We ran DFT-r2SCAN on Sn at the bcc Mo Σ13 (510)[001] symmetric tilt boundary (substituting for Mo 1.3 Å from the boundary plane, one solute atom per 0.76 nm²) (remark: this method missed its lab check) and found that its segregation energy ΔE_seg from a bulk Mo substitutional site (negative if bound) is -0.42 eV.